Simulation summary

crystal	symmetry	case	theory	density of states within about 0.4 eV of the Fermi level [states/eV per atom]
Zr6PdBi2	P31m	Pb substituting for Bi, 1 in 6	r2SCAN+SOC	0.732